| crystal | case | theory | remark | vibrational frequency in the harmonic approximation [cm^-1] |
|---|---|---|---|---|
| SiO2(101) (α-cristobalite, 4.9 single silanols/nm²) | band of the Hf-O stretch of OH bonded to Hf (mixed with the bend of OH bonded to Hf; the higher in wavenumber of 2 such; one mode per cell) at the reacting site before the step Hf-O-H* + HfCl4 → Hf-O-HfCl3* + HCl (earlier: HfCl4 binds at O-H and loses Cl as HCl, then H2O replaces the grafted group's Cl with OH, releasing HCl (three times)), slab model with a cell area of 1.6 nm² | rev-vdW-DF2 | such values missed their lab check in r2SCAN+rVV10; less sure, as it couples to atoms that were held | 609 |